Compound	Symmetry	System	Functional	Remark	Result
ZnO	-	Pt dopant on a Zn site (Pt(Zn)), total magnetic moment 0 μB for q = 0 and 1 μB for q = -1, metastable configuration at q = 0	HSE06	from an extrapolated curve; such values missed their lab check	Franck–Condon energy E_FC in final charge state -1, from the ground-state geometry of initial charge state 0 0.92 eV; electron–phonon coupling strength (Huang–Rhys factor) in charge state -1, from the geometry of charge state 0 34
GaN	-	P-vacancy pair (P(N)–v(N)), total magnetic moment 0 μB for q = +1 and 1 μB for q = 0, metastable configuration at q = +1	DD-r2SCAN	such values missed their lab check	Franck–Condon energy E_FC in final charge state +1, from the ground-state geometry of initial charge state 0 0.80 eV; electron–phonon coupling strength (Huang–Rhys factor) in charge state +1, from the geometry of charge state 0 29; effective phonon energy at charge +1, +1/0 configuration coordinate 24 meV; Franck–Condon energy E_FC in final charge state 0, from the ground-state geometry of initial charge state +1 0.77 eV; electron–phonon coupling strength (Huang–Rhys factor) in charge state 0, from the geometry of charge state +1 27; effective phonon energy at charge 0, +1/0 configuration coordinate 25 meV
theta-Al2O3	-	missing O atom (v(O)), O site with Al coordination number 3 and average bond distance 1.79 Å, supercell moment 0 μB for charge 0, 1 μB for charge -1	HSE06	from an extrapolated curve; such values missed their lab check	Franck–Condon energy E_FC in final charge state -1, from the ground-state geometry of initial charge state 0 1.10 eV; electron–phonon coupling strength (Huang–Rhys factor) in charge state -1, from the geometry of charge state 0 16
diamond cubic Si	Fd-3m	O on Si's site, net spin 0 μB at charge 0 and 1 μB at charge -1	HSE06	it has rearranged away from the named sites; such values missed their lab check	Franck–Condon energy E_FC in final charge state 0, from the ground-state geometry of initial charge state -1 0.15 eV; electron–phonon coupling strength (Huang–Rhys factor) in charge state 0, from the geometry of charge state -1 10; effective phonon energy at charge 0, 0/-1 configuration coordinate 14 meV; Franck–Condon energy E_FC in final charge state -1, from the ground-state geometry of initial charge state 0 0.18 eV; electron–phonon coupling strength (Huang–Rhys factor) in charge state -1, from the geometry of charge state 0 11; effective phonon energy at charge -1, 0/-1 configuration coordinate 16 meV